Simulation summary

At the r²SCAN level, AlIn3P4 in P-43m (-2% uniaxial strain along [111]) shows a lowest ω_opt(Γ) (< 0 if imaginary) of 68.92 cm⁻¹, a ⟨ε∞⟩ of 8.886 and a directionally averaged long-wavelength refractive index of 2.981.